Pd [Fm-3m], Ta substituting for Pd, 3.7% Ta; SCAN+rVV10; near-Fermi-level density of states (DOS, window half-width ≈ 0.4 eV) 1.359 states/eV per atom
cubic perovskite potassium copper trifluoride; HISS; near-Fermi-level density of states (DOS, window half-width ≈ 0.4 eV) 0.272 states/eV per atom